When an iron atom occupying an indium lattice site (Fe_In) in InSb (1 in 16) is calculated with B3LYP (remark: doubtful: the k-mesh, or the interpolation on it, may be too coarse), the net spin magnetization integrated over the cell is 1 μ_B and the maximum local spin moment is 3.096 μ_B.
We ran LDA on trigonal Y3C2Br (#164) and found that its a is 3.607 angstrom, its cell parameter along the c axis is 9.763 angstrom, its crystal density is 5.594 g/cm³, its average nearest-neighbor distance is 2.513 angstrom and its minimum nearest-neighbour distance is 2.359 angstrom.
When the (100) surface plane of orthorhombic WCrSi4 (#65) (4.4 Å film) is calculated with LDA (remark: doubtful), the average nearest-neighbor distance is 2.420 angstrom, the geometric slab thickness excluding atomic radii is 2.375 angstrom and the minimum nearest-neighbour distance is 2.397 angstrom.
When Si4Ge3C (P-43m) is calculated with PET-OMat-S (machine-learned potential), the bulk modulus K is 91 GPa.
We ran MACE-MPA-0 (machine-learned potential) on the (11-20) surface plane of trigonal In2AlNP2 (#156) (7.7 Å film) and found that its γ_surf is 0.6 J/m².
When a neutral missing titanium atom (v_Ti) in beta-TiCl3 (24-atom cell) is calculated with LDA, the maximum local spin moment is 0.000 μ_B.
We ran PBEsol on a neutral missing germanium atom (v_Ge) (next to 1 Ge and 3 Sn) in trigonal ordered Sn0.125Si0.375Ge0.5 (#156) (32-atom cell) and found that its near-Fermi-level density of states (DOS, window half-width ≈ 0.4 eV) is 0.203 states/eV per atom.
When the (010) surface plane of orthorhombic Ge2N2O (#36) (8.7 Å film) is calculated with LDA (remark: doubtful: it includes the strain energy of another functional's geometry), the γ_surf is 1.8 J/m².